Simulation summary

| formula | space group | case | theory | remark | effective activation energy of Pd vacancy diffusion along the c axis at 300 °C (formation + migration) [eV] | effective activation energy for diffusion along c via the Pd antisite-vacancy pair at 300 °C (formation + migration) [eV] | effective activation energy for diffusion along c via the Si antisite-vacancy pair at 300 °C (formation + migration) [eV] | effective diffusion activation energy parallel to c at 300 °C, divacancy mechanism, including formation and migration terms [eV] |
|---|---|---|---|---|---|---|---|---|
| orthorhombic palladium monosilicide | Pnma | Pd-rich by 0.2 at.% | RPBE + dilute-defect thermodynamics | the same calculation in r2SCAN missed its lab check on diffusion in compounds; a lower path may exist | 3.53 | 1.24 | 6.00 | 2.20 |